Crystal & Symmetry & Theory & Result \\
\hline
cubic GaLiNa$_{2}$H$_{6}$ & Fm$\bar{3}$m & PBEsol & crystallographic density D$_{x}$ 2.19 g cm⁻³ \\
Sc2RhAl3 & R-3m & r²SCAN & crystallographic density D$_{x}$ 4.43 g cm⁻³; E$_{compound}$ − E$_{competing}$ phases 29 meV atom⁻¹; cohesive energy of the solid 4.83 eV/atom; density of states at the Fermi energy 0.59 per eV per atom \\
Tb$_{3}$NiAl$_{5}$ & P$\bar{6}$2m & r²SCAN & crystallographic density D$_{x}$ 6.16 g cm⁻³; E$_{compound}$ − E$_{competing}$ phases 6 meV atom⁻¹; density of states at the Fermi energy 0.29 per eV per atom \\
LaZnSn & P63/mmc & r²SCAN & crystallographic density D$_{x}$ 6.80 g cm⁻³; E$_{compound}$ − E$_{competing}$ phases -90 meV atom⁻¹; cohesive energy of the solid 3.66 eV/atom; density of states at the Fermi energy 0.15 per eV per atom \\
EuMg$_{2}$N$_{2}$ & P$\bar{3}$m1 & r²SCAN & crystallographic density D$_{x}$ 5.47 g cm⁻³; E$_{compound}$ − E$_{competing}$ phases 47 meV atom⁻¹; cohesive energy of the solid 3.95 eV/atom; density of states at the Fermi energy 0.29 per eV per atom \\
double perovskite ReCrCa$_{2}$O$_{6}$ & - & r²SCAN & crystallographic density D$_{x}$ 6.15 g cm⁻³; E$_{compound}$ − E$_{competing}$ phases -9 meV atom⁻¹; cohesive energy of the solid 5.82 eV/atom; density of states at the Fermi energy 0.15 per eV per atom \\
rhombohedral Cr$_{3}$LiTeO$_{8}$ & R3m & r2SCAN+U & crystallographic density D$_{x}$ 4.69 g cm⁻³; E$_{compound}$ − E$_{competing}$ phases 95 meV atom⁻¹ \\
tetragonal CoTl$_{2}$F$_{4}$ & I4/mmm & r²SCAN & crystallographic density D$_{x}$ 7.69 g cm⁻³; E$_{compound}$ − E$_{competing}$ phases -4 meV atom⁻¹; cohesive energy of the solid 3.84 eV/atom \\